Simulation summary

antipolar orthorhombic (Pbca) Hf0.5Zr0.5O2 with Sr on 3.12% of the cation sites and compensating vacancies on 1.56% of the O sites (clamped to the polar phase's (001) plane at -1% biaxial strain, in its own lowest orientation, one quasi-random Zr16Hf15SrO63 cell) was studied in DFT (PBEsol) (remark: not checked against measurements), where its calculated band gap E_g (counting any defect levels) equals 3.92 eV.
Within DFT (PBEsol), an α-In2Se3-type monolayer of GaInSSe2 with Se-Ga-S-In-Se stacking from the bottom (relaxed from a polar start, tetrahedral metal below and octahedral metal above) (remark: not checked against measurements) is found to have a calculated band gap E_g of 0.48 eV.
B1 ZnO with 1 substitutional Be on the Zn sublattice per 16-formula-unit supercell (SG R3m, σ_ij = 0) was studied in DFT (PBEsol) (remark: not checked against measurements), where its calculated band gap E_g equals 0.99 eV.
Within HSE06 on r2SCAN+rVV10 geometries, wurtzite GaN with Zn on 8.33% of the cation sites and Hf on 8.33% of the cation sites ((0001) film at +2% biaxial strain, one quasi-random Ga40Zn4Hf4N48 cell) (remark: this method missed its lab check) is found to have a calculated band gap E_g (counting any defect levels) of 2.73 eV.
Within r2SCAN meta-GGA, polar orthorhombic ZrO2 (space group Pca2_1) with 6.25% of the cations replaced by Sc and 3.12% of the anions replaced by Cl (0 GPa, Zr30Sc2O62Cl2 quasirandom supercell, single configuration) (remark: not checked against measurements) is found to have a calculated band gap E_g (counting any defect levels) of 4.27 eV.
ZrO2 (polar orthorhombic Pca2₁) doped with Zn on 3.12% of the cation sublattice and charge-balanced by vacancies on 1.56% of O sites (on a (111) polar-phase template at +2% epitaxial strain, in its own energetically favored orientation, one Zr31ZnO63 quasirandom configuration) was studied in r2SCAN+rVV10 (remark: not checked against measurements), where its calculated band gap E_g (counting any defect levels) equals 3.87 eV.
Mg-substituted ZnS in the zinc blende structure, with a Mg cation site fraction of 33.3% (0 GPa, Zn32Mg16S48 quasirandom supercell, single configuration) was studied in DFT (PBEsol) (remark: the same calculation in HSE06 missed its lab check), where its calculated band gap E_g (counting any defect levels) equals 2.42 eV.
wurtzite ZnS with Ca on 4.17% of the cation sites (stress-free, one quasi-random Zn46Ca2S48 cell) was studied in HSE06 hybrid DFT (remark: this method missed its lab check), where its calculated band gap E_g (counting any defect levels) equals 3.36 eV.
a bilayer of GaSe-type Ga2SSe (S-Ga-Ga-Se from the bottom) on ZrS2 in AbC BaaB stacking (sites lettered from the bottom, anions in capitals, strained to a common lattice) was studied in rev-vdW-DF2 with spin-orbit coupling (remark: not checked against measurements), where its calculated band gap E_g equals 0.72 eV.
HfO2 (polar orthorhombic Pca2₁) doped with Tb on 6.25% of the cation sublattice and charge-balanced by vacancies on 1.56% of O sites (0 GPa, Hf30Tb2O63 quasirandom supercell, single configuration) was studied in HSE06 hybrid DFT (remark: not checked against measurements; 4f levels left out), where its calculated band gap E_g (counting any defect levels) equals 4.99 eV.
HfO2 (polar orthorhombic Pca2₁) doped with Gd on 6.25% of the cation sublattice and charge-balanced by vacancies on 1.56% of O sites (on a (001) polar-phase template at -1% epitaxial strain, in its own energetically favored orientation, one Hf30Gd2O63 quasirandom configuration) was studied in HSE06 on r2SCAN+rVV10 geometries (remark: not checked against measurements; 4f levels left out), where its calculated band gap E_g (counting any defect levels) equals 4.91 eV.
rock-salt MgO with 2 Cd for Mg in 16 formula units (one quasi-random cell, stress-free, space group Fmmm) was studied in HSE06 on r2SCAN+rVV10 geometries (remark: not checked against measurements), where its calculated band gap E_g equals 5.15 eV.
wz-GaN:Ca,Zr with 16.7% Ca and 16.7% Zr as percentages of all cation sites ((0001) film, +2% biaxial strain, one Ga32Ca8Zr8N48 SQS) was studied in r2SCAN+rVV10 (remark: the same calculation in HSE06 missed its lab check), where its calculated band gap E_g (counting any defect levels) equals 1.62 eV.
2 Ga_Mg + 2 Li_Mg in 16-formula-unit rock-salt MgO (most stable configuration found, cell and ions fully relaxed, P4/mmm symmetry) was studied in DD-PBE0 on r2SCAN+rVV10 geometries (remark: not checked against measurements), where its calculated band gap E_g equals 7.16 eV.
Within r2SCAN meta-GGA, layered hexagonal BeO doped with 50 cat% Mg, held flat (0 GPa, Be24Mg24O48 quasirandom supercell, single configuration) (remark: the same calculation in HSE06 missed its lab check) is found to have a calculated band gap E_g (counting any defect levels) of 4.33 eV.
Within HSE06 on r2SCAN+rVV10 geometries, the antipolar Pbca phase of HfO2 with La substituted on 6.25% of the cation sites and 1.56% of the O sites vacant for charge compensation (on a (001) polar-phase template at -1% epitaxial strain, in its own energetically favored orientation, one Hf30La2O63 quasirandom configuration) (remark: not checked against measurements) is found to have a calculated band gap E_g (counting any defect levels) of 5.17 eV.